Calculated properties

Crystal & Symmetry & System & Theory & Remark & Result \\
\hline
C8H12Br2O4 & P21/c & H vacancy & DFT-HSE06 & - & (0/+) donor level above the valence band 1.48 eV; (0/+) donor level below the conduction band 4.20 eV; (−/0) acceptor level above the valence band 3.06 eV; (−/0) acceptor level below the conduction band 2.63 eV \\
orthorhombic La$_3$ZnO(011) slab & Imma, No. 74 & terminated by half a layer of O, with La beneath & r2SCAN+rVV10 & - & surface energy per unit area 1.1 J m⁻² \\
tetragonal Ag$_2$ZnSnTe$_4$ & I$\bar{4}$, No. 82 & Zn$_\text{Sn}$ defect & r2SCAN+rVV10 with HSE06 band edges & further charges may be stable & (−/0) acceptor level above the valence band 0.03 eV; (−/0) acceptor level below the conduction band 0.85 eV; (2−/−) double acceptor level above the valence band 0.29 eV; (2−/−) double acceptor level below the conduction band 0.59 eV \\
M'-type YTaO$_4$(10$\bar{1}$) slab & - & O-terminated, with O and YTa beneath & DFT-r2SCAN & - & vertical relaxation of surface oxygen (negative towards the centre of the slab) 0.25 Å \\
monoclinic AlV$_3$O$_9$ & C2/c, No. 15 & Mg$_\text{Al}$ defect & r2SCAN with HSE06 band edges & - & no-phonon line energy for electron trapping by the defect in charge state 0 3.05 eV; Franck-Condon shift d$_{FC}$ for capture of an electron by a center of charge 0 0.70 eV; mean energy of the phonons coupled to electron capture by a center of charge 0 90 meV; lower bound on the Huang–Rhys factor S for electron capture in charge state 0 7.8; configuration-coordinate crossing-point barrier for electron capture by the 0 charge state 1.97 eV; photoluminescence peak energy for radiative recombination of a conduction-band electron with the defect in charge state 0 2.35 eV \\
monoclinic MgP$_2$O$_6$(010) slab & C2/c, No. 15 & terminated by 2 O, with Mg beneath & DFT-r2SCAN & - & energy of occupied surface states above the valence band maximum 0.87 eV; onset of empty surface states below the bulk CB edge 0.32 eV; scalar surface stress ½ Tr f (positive if tensile) -0.4 N/m \\
monoclinic Ba$_3$Pt$_2$O$_7$(130) slab & Cc, No. 9 & terminated by Ba (out of Ba$_6$O), with Ba beneath and, on the other side, terminated by Ba$_5$O (out of Ba$_6$O), with 4 O beneath & DFT-r2SCAN & - & avg. surface energy γ$_s$ 0.72 J m⁻²; average of the principal surface stresses (mean of both faces, tension positive) 0.8 N/m \\
Y$_{0.208}$Lu$_{1.792}$O$_3$ & Ia$\bar{3}$, No. 206 & random alloy & DFT-r2SCAN & - & heat of mixing 1.2 meV per atom; interaction parameter Ω 0.032 eV per shared site; density ρ 9.02 g cm⁻³; unit-cell volume increase over the Vegard value 0.0 % \\